We ran rev-vdW-DF2 on the dissociation of adsorbed Ni(CO) into adsorbed Ni and adsorbed CO on the mixed Al/Ni-terminated NiAl(110) surface and found that its length of the breaking Ni-C bond in the transition state is 2.75 Å, its rigid-slab imaginary frequency at the first-order saddle point, given as a positive number is 142 cm-1, its net Bader charge of the adsorbate at the transition state is -1.00 e and its ZPE(TS) − ZPE(reactant state) is -0.02 eV.